First-principles data

When an H atom (neighbours Zn at 1.69 Å (which has 3 O), Zn at 1.81 Å (4 O); nearest O at 2.65 and 2.85 Å) at interstitial H (charge -1; as H on metal; nearest metals Zn at 1.7 Å, Zn at 1.8 Å, In at 3.1 Å, In at 3.4 Å and Zn at 3.7 Å) in a-InGaZnO<sub>4</sub> at a low density of 5.24 g/cm³ is calculated with HSE06 on r²SCAN geometries (remark: such values missed their lab check, which had only other elements; a learned potential made the glass; the structure isn't a minimum in HSE06; usually not the lowest form at this charge; includes a lasting rearrangement of the glass), the ²H quadrupole coupling constant C_Q is 0.067 MHz and the asymmetry parameter η of the electric field gradient tensor is 0.10.